{"formula": "a-In–Ga–Zn–O with cation ratio In:Ga:Zn = 5:1:6", "case": "In atom (bonded to 4 O; to 5 O without the defect; 2.49 Å from the defect) at an O vacancy holding one H (charge +1; as H on metal; the missing O was bonded to 1 In, 1 Ga and 1 Zn; nearest metals Ga at 1.8 Å, Zn at 2.0 Å, In at 2.5 Å, Zn at 3.3 Å and In at 3.8 Å)", "xc": "DFT-r2SCAN", "remark": "such values missed their lab check, which had only other elements; a learned potential made the glass; the sign means little, as η is near 1", "¹¹⁵In quadrupolar coupling constant C_Q [MHz]": -254, "electric-field-gradient (EFG) asymmetry η": 0.90}
{"formula": "amorphous indium-gallium oxide (2:1 In:Ga)", "case": "In atom (bonded to 4 O; 3.40 Å from the defect) at an O vacancy holding two H (charge 0; as two H on metals; the missing O was bonded to 3 In and 1 Ga; nearest metals Ga at 1.9 Å, In at 2.2 Å, In at 2.3 Å, In at 2.5 Å and In at 3.4 Å)", "xc": "DFT-r2SCAN", "remark": "such values missed their lab check, which had only other elements; a learned potential made the glass", "¹¹⁵In quadrupolar coupling constant C_Q [MHz]": 114, "electric-field-gradient (EFG) asymmetry η": 0.83}